Compound	Space group	Case	Method	Remark	Result
γ-FeSi2	-	(111) plane strained biaxially by +1.5%, remaining dimensions unchanged	MS2	-	average DOS within approximately ±0.2 eV of the Fermi level 0.913 states/eV per atom; average electron speed at the Fermi level 4.007 10⁵ m/s
LiYbAu2P2	P-3m1	-	r²SCAN	doubtful: two programs disagree under PBEsol	average DOS within approximately ±0.2 eV of the Fermi level 1.735 states/eV per atom
CoCuSn	I4mm	P = 8 GPa	GGA-PBEsol	-	average DOS within approximately ±0.2 eV of the Fermi level 0.575 states/eV per atom; average electron speed at the Fermi level 4.078 10⁵ m/s; spin polarisation in the vicinity of the Fermi level -18.15 %; largest single-site spin moment (m_max) 0.671 μ_B
CrPt5	P4/mmm	(001) in-plane biaxial strain of -0.5%	LDA	-	average DOS within approximately ±0.2 eV of the Fermi level 1.253 states/eV per atom; largest single-site spin moment (m_max) 0.000 μ_B
Ti2Nb2Ge3	R-3m	-	GGA-PBEsol	-	average DOS within approximately ±0.2 eV of the Fermi level 0.438 states/eV per atom
Mo3MnSn2C2	P3m1	-	GGA-PBEsol	-	average DOS within approximately ±0.2 eV of the Fermi level 0.677 states/eV per atom; spin polarisation in the vicinity of the Fermi level -19.63 %; largest single-site spin moment (m_max) 1.143 μ_B
ordered Ge0.5Sn0.5TiC	I-4m2	same cell size and shape as GeSi2C2Sn	HSE	-	average DOS within approximately ±0.2 eV of the Fermi level 0.127 states/eV per atom
Zr4FePdP2	Pm	-	LDA	-	average DOS within approximately ±0.2 eV of the Fermi level 0.881 states/eV per atom
Mg2CoSn	P6_3/mmc	(0001) in-plane biaxial strain of +1%	GGA-PBEsol	-	average DOS within approximately ±0.2 eV of the Fermi level 0.609 states/eV per atom; ΔE vs. the undeformed cell 2.623 meV/atom; average in-plane stress (σxx + σyy)/2 (tensile > 0) 2.068 GPa
Sc3Ru2Ga	P4/mmm	(001) in-plane biaxial strain of +1%	HSE	-	average DOS within approximately ±0.2 eV of the Fermi level 0.353 states/eV per atom; ΔE vs. the undeformed cell 2.763 meV/atom; average in-plane stress (σxx + σyy)/2 (tensile > 0) 2.380 GPa
GaBiO	R-3m	same cell size and shape as FeBiO	GGA-PBEsol	-	average DOS within approximately ±0.2 eV of the Fermi level 0.366 states/eV per atom
TaNb2S3Se3	P3m1	-	optB88-vdW	-	average DOS within approximately ±0.2 eV of the Fermi level 0.642 states/eV per atom
LiHfPd2	Fm-3m	-	r2SCAN-L	-	average DOS within approximately ±0.2 eV of the Fermi level 0.603 states/eV per atom; average electron speed at the Fermi level 5.880 10⁵ m/s
K2Ag2CuPdS4	Cm	-	r2SCAN+D3(BJ)	doubtful: the cell's symmetry or starting geometry may have kept it from a lower structure	average DOS within approximately ±0.2 eV of the Fermi level 0.279 states/eV per atom
Ru2RhNi2Ga5	R-3m	uniaxially strained by -1% along [0001]	rSCAN	-	average DOS within approximately ±0.2 eV of the Fermi level 0.385 states/eV per atom
NCl	Fm-3m	-	rev-vdW-DF2	-	average DOS within approximately ±0.2 eV of the Fermi level 0.562 states/eV per atom; average electron speed at the Fermi level 11.37 10⁵ m/s; total-energy difference E − E_P-1 2249 meV/atom